cesium rubidium sulfide CsRb$_3$S$_2$ (No. 115) | WC | bulk modulus: 17 GPa
niobium tungsten molybdenum carbide NbWMoC$_3$ (No. 38) | PET-MAD-S 1.6 (machine-learned potential) | bulk modulus: 280 GPa